Calculated properties

| crystal | space group | system | functional | remark | result |
|---|---|---|---|---|---|
| Ru(0001) covered by a quarter monolayer of hcp-hollow O in a (2×2) structure | - | band of the C-C stretch of CH bonded to two C and Ru (the 3rd highest in wavenumber of 3 such; 3 modes per cell) at the reacting site after the step RuCp2 → C10H9Ru* + H* (RuCp2 dissociates at a C-H bond of a ring), lateral cell size 1.0 nm² | r²SCAN+rVV10 | not checked against measurements; the product may have lower forms | out-of-plane IR intensity per cell 5.4 km/mol |
| cubic BP(100) | F-43m, No. 216 | 18.1 Å slab, cut between atomic planes 1.13 Å apart, with P outermost on one side and B on the other, reconstructed in a cell of 3.21 × 6.41 Å, on the side cut with P outermost, for the outermost P atom | r²SCAN | may depend on the slab's thickness | Bader charge -0.30 e; minimum P-B distance 1.959 Å |
| MgO | Fm-3m | V on Mg's site, charge +1, 2 unpaired electrons, no free-carrier scattering, 1e20 defects/cm³ | PBEsol (partly with r²SCAN force constants) + T-matrix and Boltzmann transport | the same calculation in r2SCAN missed its lab check on dopants that give free carriers; the defect's scattering is probably a little low; leaves out scattering by the defect's spin or reorientation; sensitive to a small gap between the defect's levels | κ_lat(200 K) 72.7 W/(m K); κ_lat(400 K) 35.2 W/(m K); κ_lat(600 K) 22.5 W/(m K) |
| bare Mo(110) | - | Co atom (in C5H5Co; bonded to 5 C, and to 4 Mo of the surface) of the adsorbed product of the step CoCp2 → Co(C5H5)* + C5H5*, coverage 0.89 per nm² | PBEsol ΔSCF on r²SCAN+rVV10 geometries | its lab check passed, but had no case like this; its calibration, in a metal, may not carry over; the product may have lower forms; less sure for a transition metal in a compound | Co 2p3/2 BE (vs. E_F, one-point calibration to experiment) 778.63 eV |
| metathesis reaction Ta(CH₃)₃Cl₂ + SiCl(CH₃)₃ → Ta(CH₃)₂Cl₃ + Si(CH₃)₄ in the gas phase | - | - | transition-state theory with Eckart tunneling on ωB97M-V//ωB97X-D3(BJ) | not checked against measurements | base-10 logarithm of the limiting high-pressure rate constant k_∞ in cm³ molecule⁻¹ s⁻¹ at 100 °C -39.2; base-10 logarithm of the limiting high-pressure rate constant k_∞ in cm³ molecule⁻¹ s⁻¹ at 200 °C -34.3; base-10 logarithm of the limiting high-pressure rate constant k_∞ in cm³ molecule⁻¹ s⁻¹ at 300 °C -31.0; base-10 logarithm of the limiting high-pressure rate constant k_∞ in cm³ molecule⁻¹ s⁻¹ at 400 °C -28.7 |
| gaseous Co(SiCl3)(acac) | - | acac: acetylacetonate | ωB97X-D3(BJ) | - | magnitude of the dipole moment 7.72 D |
| α-cristobalite SiO2(101) with 4.9 single silanols per nm² | - | reaction O-Cr(C5H5)* + H2O → O-Cr(OH)* + CpH (co-reactant's ligand exchange; following O-H* + CrCp2 → O-Cr(C5H5)* + CpH; the grafted Cr is bonded to one O and one OH of the surface), 1.63 nm² cell | rev-vdW-DF2//r²SCAN+rVV10 | not checked against measurements | adsorption energy before reaction (negative if bound) -0.82 eV; reaction energy ΔE, separated reactants → separated products 0.66 eV; energy of the adsorbed products relative to the separated reactants, before desorption -0.52 eV; ΔE_des of the gaseous product 1.18 eV |
| gaseous YCl2(NEt2)⁻ | - | doublet, rearranged, anion of: dichloro(diethylamido)yttrium | ωB97X-D3(BJ) | - | shortest Y–Cl distance 2.525 Å; Y–N distance 2.149 Å |